BaAl2O4 (Ama2), -1% biaxial strain in the (001) plane by GGA-PBEsol -> strain energy 1.743 meV/atom, average in-plane stress (tensile positive) -1.901 GPa